DFT results

Task: estimate the HSE06 ΔSCF on r2SCAN+rVV10 geometries result for a Cl atom (bonded to Si, and to Hf of the surface) of intact adsorbed SiMe3Cl on HfO<sub>2</sub>(-111) (monoclinic, clean surface) (adsorbed at an areal density of 0.76/nm²) (remark: its lab check passed, but had no case like this; at best metastable, as a reacted form is lower).
Answer: BE(Cl 2p3/2) relative to E<sub>vac</sub> of the surface prior to adsorption (single-line experimental calibration) 205.42 eV

Task: estimate the r2SCAN ΔSCF on r2SCAN+rVV10 geometries result for a Cl atom (bonded to Sb, and to Cu of the surface; one of 2 alike) of intact adsorbed SbCl3 on clean (111) surface of copper (adsorbed at an areal density of 1.14/nm²) (remark: its lab check passed, but had no case like this; at best metastable, as a reacted form is lower).
Answer: Cl 2p3/2 BE (vs. E<sub>F</sub>, one-point calibration to experiment) 198.50 eV

Q: What does PBEsol ΔSCF on r2SCAN+rVV10 geometries give for a Cl atom (bonded to 3 Ru of the surface; one of 2 alike) of reacted Si(nPr)Cl3 (split into C3H7ClSi (on O and Ru) and 2 × Cl (on Ru)) on Ru(0001)-p(2×2)-O (θ = 1/4, hcp sites) (adsorbed at an areal density of 0.99/nm²) (remark: its lab check passed, but had no case like this; other products may be lower)?
A: The Cl 2p3/2 BE (vs. E<sub>F</sub>, one-point calibration to experiment) is 198.62 eV.

Q: What does PBEsol ΔSCF on r2SCAN+rVV10 geometries give for a surface Cl atom (bonded to Ga of the adsorbate; 2.6 Å above the adsorbate-free surface's top heavy atom) beside reacted GaMe3 (split into C2H6ClGa (with Cl from the slab, with no bond to the surface) and CH3 (on Si)) on Si(100)-(2×1) with two Cl atoms per dimer, one at each end (adsorbed at an areal density of 0.85/nm²) (remark: its lab check passed, but had no case like this; other products may be lower)?
A: The BE(Cl 2p3/2) relative to E<sub>vac</sub> of the surface prior to adsorption (single-line experimental calibration) is 203.84 eV.

Q: What does PBEsol ΔSCF on r2SCAN+rVV10 geometries give for a Cl atom (bonded to Si; accepting an H bond from O; one of 2 alike) of intact adsorbed Si(nPr)Cl3 on amorphous Al2O3 with 7.2 OH per nm² (coverage 0.90 per nm²) (remark: its lab check passed, but had no case like this; one small patch, and a learned potential made the glass; the surface is metastable, as it has a lower form; at best metastable, as a reacted form is lower; a bond of the surface opens)?
A: The BE(Cl 2p3/2) relative to E<sub>vac</sub> of the surface prior to adsorption (single-line experimental calibration) is 203.55 eV.

Task: estimate the r2SCAN ΔSCF on r2SCAN+rVV10 geometries result for a Cl atom (bonded to Al, and to Al of the surface) of intact adsorbed AlMe2Cl on clean NiAl(110) (adsorbed at an areal density of 1.08/nm²) (remark: its lab check passed, but had no case like this).
Answer: Cl 2p3/2 BE (vs. E<sub>F</sub>, one-point calibration to experiment) 198.65 eV

Task: estimate the r2SCAN ΔSCF on r2SCAN+rVV10 geometries result for a Cl atom (bonded to Al and 2 Ru of the surface; one of 2 alike) of reacted SiCl4 (split into Cl2Si (on Ru) and 2 × Cl (on Al and Ru)) on clean RuAl(110) (adsorbed at an areal density of 1.00/nm²) (remark: its lab check passed, but had no case like this; other products may be lower).
Answer: Cl 2p3/2 BE (vs. E<sub>F</sub>, one-point calibration to experiment) 198.87 eV

Task: estimate the RPBE ΔSCF on r2SCAN+rVV10 geometries result for a Cl atom (bonded to Hf, and to Ta of the surface; one of 4 alike) of intact adsorbed HfCl4 on TaN(100) (cubic, clean, distorted) (adsorbed at an areal density of 0.65/nm²) (remark: its lab check passed, but had no case like this; the thin slab distorts; the surface is metastable, as it has a lower form; the slab is probably too thin, so it may be 0.4 eV off).
Answer: Cl 2p3/2 BE (vs. E<sub>F</sub>, one-point calibration to experiment) 199.86 eV

Q: What does PBEsol ΔSCF on r2SCAN+rVV10 geometries give for a Cl atom (in Cl4Ta; bonded to Ta) of the adsorbed product of the step O-H* + TaCl5 → O-TaCl4* + HCl on (101) surface of α-cristobalite SiO<sub>2</sub> with a single-silanol density of 4.9 nm⁻² (adsorbed at an areal density of 0.61/nm²) (remark: its lab check passed, but had no case like this; the product may have lower forms)?
A: The BE(Cl 2p3/2) relative to E<sub>vac</sub> of the surface prior to adsorption (single-line experimental calibration) is 205.34 eV.

Q: What does PBEsol ΔSCF on r2SCAN+rVV10 geometries give for a Cl atom (bonded to Si, and to Zn of the surface) of intact adsorbed Si2Cl6 on bare amorphous InGaZnO4 (coverage 0.86 per nm²) (remark: its lab check passed, but had no case like this; one small patch, and a learned potential made the glass; at best metastable, as a reacted form is lower)?
A: The BE(Cl 2p3/2) relative to E<sub>vac</sub> of the surface prior to adsorption (single-line experimental calibration) is 205.72 eV.

Task: estimate the r2SCAN ΔSCF on r2SCAN+rVV10 geometries result for a Cl atom (bonded to Ti, and to Mo of the surface; one of 2 alike) of intact adsorbed TiCl4 on clean (110) surface of molybdenum (adsorbed at an areal density of 0.89/nm²) (remark: its lab check passed, but had no case like this; partly dissociated, with a bond stretched by over 18%; at best metastable, as a reacted form is lower).
Answer: Cl 2p3/2 BE (vs. E<sub>F</sub>, one-point calibration to experiment) 198.92 eV

Task: estimate the r2SCAN ΔSCF on r2SCAN+rVV10 geometries result for a Cl atom (in ClH4HfN2; bonded to Hf; accepting an H bond from N) of the adsorbed product of the step N-HfCl2(NH2)* + NH3 → N-HfCl(NH2)2* + HCl (earlier: HfCl4 binds at N-H and loses Cl as HCl, then NH3 replaces the grafted group's Cl with NH2, releasing HCl) on (0001) face of beta-Si<sub>3</sub>N<sub>4</sub> bearing 6.0 NH<sub>2</sub> and 6.0 NH species per square nanometre (adsorbed at an areal density of 0.67/nm²) (remark: its lab check passed, but had no case like this; the product may have lower forms).
Answer: BE(Cl 2p3/2) relative to E<sub>vac</sub> of the surface prior to adsorption (single-line experimental calibration) 201.66 eV

Task: estimate the RPBE ΔSCF on r2SCAN+rVV10 geometries result for a Cl atom (bonded to 3 Pd of the surface) of the adsorbed product of the step MoO2Cl2 → MoO2Cl* + Cl* on clean (111) surface of palladium (adsorbed at an areal density of 0.95/nm²) (remark: its lab check passed, but had no case like this; the product may have lower forms).
Answer: Cl 2p3/2 BE (vs. E<sub>F</sub>, one-point calibration to experiment) 198.05 eV

Task: estimate the r2SCAN ΔSCF on r2SCAN+rVV10 geometries result for a Cl atom (in Cl3Si; bonded to Si; one of 3 alike) of reacted SiCl4 (split into Cl3Si (on O) and Cl (with no bond to the surface)) on (OH + H)/AlN(10-10) (one Al-OH bond per top Al, one N-H bond per top N) (adsorbed at an areal density of 1.08/nm²) (remark: its lab check passed, but had no case like this; the surface is metastable, as it has a lower form; other products may be lower).
Answer: BE(Cl 2p3/2) relative to E<sub>vac</sub> of the surface prior to adsorption (single-line experimental calibration) 204.52 eV

Task: estimate the PBEsol ΔSCF on r2SCAN+rVV10 geometries result for a Cl atom (bonded to Mo, and to Ni of the surface) of intact adsorbed MoO2Cl2 on bare (010) surface of NiSi (space group Pnma, b < a and b < c) (adsorbed at an areal density of 0.89/nm²) (remark: its lab check passed, but had no case like this; the thin slab distorts; the surface is metastable, as it has a lower form).
Answer: Cl 2p3/2 BE (vs. E<sub>F</sub>, one-point calibration to experiment) 198.69 eV

Q: What does PBEsol ΔSCF on r2SCAN+rVV10 geometries give for a Cl atom (bonded to Zr, and to Rh of the surface; one of 4 alike) of intact adsorbed ZrCl4 on clean (111) surface of rhodium (adsorbed at an areal density of 1.01/nm²) (remark: its lab check passed, but had no case like this)?
A: The Cl 2p3/2 BE (vs. E<sub>F</sub>, one-point calibration to experiment) is 198.37 eV.

Task: estimate the PBEsol ΔSCF on r2SCAN+rVV10 geometries result for a Cl atom (bonded to Hf; one of 2 alike) of intact adsorbed HfCl4 on pristine CoSi<sub>2</sub>(111) terminated by a complete Si–Co–Si triple layer (adsorbed at an areal density of 0.91/nm²) (remark: its lab check passed, but had no case like this; at best metastable, as a reacted form is lower).
Answer: Cl 2p3/2 BE (vs. E<sub>F</sub>, one-point calibration to experiment) 198.33 eV

Task: estimate the r2SCAN ΔSCF on r2SCAN+rVV10 geometries result for a Cl atom (in BCl2; bonded to B, and to Ir of the surface) of reacted BCl3 (split into BCl2 (on Ir) and Cl (on Ir)) on clean (111) surface of iridium (adsorbed at an areal density of 0.98/nm²) (remark: its lab check passed, but had no case like this; other products may be lower).
Answer: Cl 2p3/2 BE (vs. E<sub>F</sub>, one-point calibration to experiment) 199.16 eV